We ran r2SCAN with HSE06 band edges on an Al interstitial defect (Al_i) in monoclinic ZrO2 (optimal growth conditions for forming the defect) (remark: further charges may be stable) and found that its formation energy with Fermi level in mid gap is -1.06 eV. We ran r2SCAN+rVV10 with HSE06 band edges on a F substitutional on Se (F_Se) in tetradymite-type Bi2Te2Se (optimal growth conditions for forming the defect) and found that its formation energy with Fermi level in mid gap is 0.78 eV. We ran r2SCAN with HSE06 band edges on a Mg substitutional on Y (Mg_Y) in YVO4 (space group Cmcm, orthorhombic) (optimal growth conditions for forming the defect) and found that its formation energy with Fermi level in mid gap is 0.93 eV. We ran r2SCAN+rVV10 with HSE06 band edges on a Cd vacancy (V_Cd) in ordered CdTe0.2S0.8 (space group I-4m2, tetragonal) (4e position (0, 0, 0.19), grown under conditions most conducive to this defect) (remark: further charges may be stable) and found that its formation energy with Fermi level in mid gap is 1.14 eV.